When Heusler Ru2MnSi in Fm-3m is calculated with r²SCAN, the magnetization M is 0.00 Bohr magnetons per atom.

We ran r²SCAN+rVV10 on Cs4Ge3I10 in I4/mmm and found that its formation enthalpy is -1.03 eV per atom.

When the (1 0 0) surface of cubic CuZr2S4 in Fd-3m, No. 227 is calculated with RPBE, the DFT-RPBE adsorption energy E_ad of molecularly adsorbed NH3 is -0.79 eV.

We ran r²SCAN on Y5Sb4Te in Immm and found that its magnetization M is 0.00 Bohr magnetons per atom.

When Na_i in cubic ordered In0.125Ga0.875Sb in F-43m, No. 216 is calculated with r²SCAN+rVV10, the binding energy of an extra sodium atom to the host lattice is -0.30 eV, the voltage for inserting one sodium atom is -0.30 V, the effective volume of one added sodium atom is 29.3 Å3 and the change in total magnetic moment of the cell on adding one Na atom is 0.00 μ_B.

When tetragonal RbCaAs in P4/nmm, No. 129 is calculated with r²SCAN, the magnetization M is 0.00 Bohr magnetons per atom.

We ran HSE06 on trigonal Ba3Sr2Ta4O15 in P-3m1, No. 164 and found that its calculated band-gap energy is 4.44 eV.

In experiments on NbB (Cmcm), the work function is 3.61 eV (298 K). We ran r²SCAN on the (0 1 0) surface of CrB-type niobium monoboride and found that its work function Φ is 3.92 eV.